First-principles data

* orthorhombic MgZn3O4 (Amm2, no. 38): SevenNet-0 (machine-learned potential) cell volume per atom 13 Å³/atom
* monoclinic ZrTi3Mo4Si8 (C2, no. 5), neutral Zr-on-Ti antisite defect (site 1 of 2), 32-atom cell, from the pure elements: PET-MAD-S 1.6 (machine-learned potential) E_form -0.1 eV